{"formula": "CrTa2O6", "sg": "P21/c", "xc": "HSE06 hybrid DFT", "theoretical electronic band gap [eV]": 1.38}
{"formula": "FePdPt6 intermetallic", "sg": "P4/mmm", "xc": "r2SCAN meta-GGA", "saturation magnetization [T]": 0.53, "P(E_F) [%]": -8}
{"formula": "sodium thulium molybdenum oxide (NaTmMo2O8)", "sg": "I-4", "xc": "r2SCAN meta-GGA", "valence-band hole effective mass within the ab plane [mₑ]": 2.4, "effective hole mass along the crystallographic c axis [mₑ]": 12}
{"formula": "BiKGeS4", "sg": "P21/c", "xc": "r²SCAN+rVV10", "ratio of bulk modulus to shear modulus": 1.47, "longitudinal speed of sound [km/s]": 3.23, "shear sound velocity [km/s]": 1.93, "mean sound velocity v_m [km/s]": 2.13, "Debye temperature θ_D [K]": 215, "minimum lattice thermal conductivity κ_min [W/m-K]": 0.45}